Calculated properties

| compound | symmetry | system | functional | remark | work function [eV] |
|---|---|---|---|---|---|
| FePtSi₂ (001) | P2₁ | 9.4 Å film | GGA-PBE | doubtful | 4.89 |